Simulation summary

| compound | symmetry | system | method | change of the net moment by a vacancy [μB] |
|---|---|---|---|---|
| AgCd2AlTe4 | I-42m | neutral Al vacancy | r²SCAN+rVV10 | 1 |